First-principles data

At the DFT-PBEsol level, Au4In7Sb (space group P-43m) shows a shear modulus (VRH average) of 18.13 GPa, a modulus of elasticity (Hill average) of 50.12 GPa, a single-crystal elastic constant C11 of 92.94 GPa, a single-crystal elastic constant C12 of 60.13 GPa, a single-crystal elastic constant C44 of 19.38 GPa and a VRH Poisson's ratio of 0.382. At the MACE-MPA-0 (machine-learned potential) level, RbK2P (space group Fm-3m) shows a shear modulus (VRH average) of 10.04 GPa, a modulus of elasticity (Hill average) of 26.56 GPa, a single-crystal elastic constant C11 of 32.59 GPa, a single-crystal elastic constant C12 of 21.09 GPa, a single-crystal elastic constant C44 of 14.59 GPa and a VRH Poisson's ratio of 0.322. According to SevenNet-0 (machine-learned potential), NaBaAgVSe4 (space group I-4) has a shear modulus (VRH average) of 7.72 GPa, a modulus of elasticity (Hill average) of 21.34 GPa, a single-crystal elastic constant C11 of 44.81 GPa, a single-crystal elastic constant C12 of 25.53 GPa, a single-crystal elastic constant C13 of 22.50 GPa and a single-crystal elastic constant C33 of 39.83 GPa. At the DFT (LDA) level, Cs3KI4 (space group Cmmm) shows a shear modulus (VRH average) of 7.26 GPa, a modulus of elasticity (Hill average) of 19.26 GPa, a highest Gamma-point phonon wavenumber of the calculated cell of 115.5 cm-1, a VRH Poisson's ratio of 0.327, an aggregate compressional wave velocity VP of 2.606 km s⁻¹ and a polycrystalline transverse sound velocity of 1.322 km s⁻¹.